Computed values

compound	space group	observed	method	result
Ba4Rh3NbO12 (barium rhodium niobium oxide)	R-3m, no. 166	-	r²SCAN	number of electrons in occupied 5p states per Ba atom 5.9; occupied Ba 5p band centre relative to EF -11.69 eV; number of electrons in occupied 4d states per Rh atom 7.1; occupied Rh 4d band centre relative to EF -3.65 eV; number of electrons in occupied 4d states per Nb atom 2.7; occupied Nb 4d band centre relative to EF -4.78 eV
Ti2VTe4 (titanium vanadium telluride)	Cm, no. 8	-	r2SCAN shifted to the HSE06 gap	n∞ 4.73; high-frequency dielectric constant 22.3; index of refraction n for 589 nm light 3.07; zero-frequency electronic birefringence Δn(0) 0.742; Δn at 589 nm 0.306; photon energy hν at the 1 per micron onset of direct absorption 0.66 eV
Ca3LaCr2Ti2O12	P1	-	r2SCAN+U	largest local spin moment inside an integration sphere 2.25 μ_B
InF3 (indium fluoride)	Pm-3m, no. 221	InF3 (R-3c): refractive index 1.453 (at 589 nm)	r2SCAN shifted to the HSE06 gap	n∞ 1.39; high-frequency dielectric constant 1.94; index of refraction n for 589 nm light 1.40; Abbe coefficient 76; photon energy hν at the 1 per micron onset of direct absorption 6.98 eV; theoretical excess of the optical onset over the energy gap 0.83 eV